First-principles data

[transition-state theory on ωB97M-V//r²SCAN+rVV10] monoclinic ZrO2(-111), hydroxylated (4.5 bridging OH per nm²), reaction C4H12NSi* + H2 → C4H13NSi + H* at a full inhibitor layer of bis(dimethylamino)dimethylsilane (bound by SiMe2(NMe2)2 + H* → SiC4H12N* + C2H7N; 2.3 per nm²), 1.33 nm² supercell, gas pressure 10 Pa (remark: r2SCAN+rVV10 missed its lab check on layers' densities and losses; a higher saddle may lie on the way): activation energy for reaction out of the adsorbed state from the Arrhenius equation at 250 °C = 1.90 eV, log k (base 10, k in s⁻¹) for the surface reaction from the adsorbed state at 250 °C = -6.8, log10 of the reaction probability per surface collision at 250 °C = -20.3